## orthorhombic Cs1 Hg1 S1 Sb1 Se2 (space group Cmc21)
DFT-LDA results
remark: doubtful: the cell and its end members may not have kept one structure
energy of mixing from CsHgSbSe3 and CsHgSbS3 in the Cmc21 structure: 9.644 meV/atom